BaCuO<sub>7</sub>P<sub>2</sub>(010) surface [P-1], terminated by 2 O, with Cu beneath, from the bulk band edges; HSE06 hybrid DFT; ionization potential 7.92 eV
YIr3 [R-3m], (01-12) surface, ending in 3 Ir over Y; r2SCAN meta-GGA; surface energy 2.14 J/m²
CuScSb2S5 [Cmc21], Sn on Sb's site, site 4a at 0 0.35 0.78, in the growth that favours it most; r2SCAN+rVV10 with HSE06 band edges; formation energy with Fermi level at valence band top (charge +1) 1.30 eV; formation energy with Fermi level at valence band top (charge 0) 1.05 eV; formation energy with Fermi level at valence band top (charge -1) 1.07 eV
V<sub>x</sub>Ti<sub>1−x</sub>O<sub>2</sub> (x = 0.875) [Pmma], configurationally random alloy; r2SCAN+U (remark: The cell didn't keep the structure that is given, since the atoms of one kind of site moved 0.17 Å together, so its values are those of a distorted form); mean sizes of spin moments in atomic spheres (V) 0.82 μB
P<sub>5</sub>Sb [Cm]; r2SCAN+rVV10; calculated least direct gap with spin-orbit coupling 0.88 eV
AgLaSSe<sub>2</sub>Sr [Cmcm], point defect Fe<sub>La</sub>; r2SCAN+rVV10 with HSE06 band edges; transition level above valence band (+1/0) 0.36 eV; transition level below conduction band (+1/0) 1.95 eV; transition level above valence band (0/-1) 1.17 eV; transition level below conduction band (0/-1) 1.14 eV; transition level above valence band (-1/-2) 2.25 eV; transition level below conduction band (-1/-2) 0.06 eV
Na(H3PO4)(H2PO4) [P21/c], (001) surface, ending in H (out of HO2) over O (out of PO), H, O, P (out of PO), 2 O (out of HO2) and HO2, from the bulk band edges; r2SCAN meta-GGA; electron affinity 1.05 eV
C<sub>6</sub>H<sub>5</sub>Br<sub>3</sub>Se(010) surface [C2/c], terminated by a half layer of Br, with 2 Se beneath; r2SCAN+rVV10; outer atoms move out from slab middle (Br) -0.16 Å
PTiV(210) surface [Pnma], P-terminated, with Ti beneath; r2SCAN meta-GGA; work function 4.20 eV
GeO<sub>4</sub>Sn [Cmmm], point defect V<sub>Ge</sub>; r2SCAN with HSE06 band edges; unpaired electrons (charge -3) 1; unpaired electrons (charge -4) 0.00
BCo<sub>6</sub>Ge<sub>2</sub>(010) surface [Amm2], Co-terminated, with Ge beneath; r2SCAN meta-GGA; work function 4.65 eV
HfN<sub>2</sub>Ti [I4<sub>1</sub>/amd], point defect V<sub>Ti</sub><sup>×</sup>, Ti-rich; r2SCAN meta-GGA; unrelaxed formation energy 2.85 eV; change of net moment 0.0 μB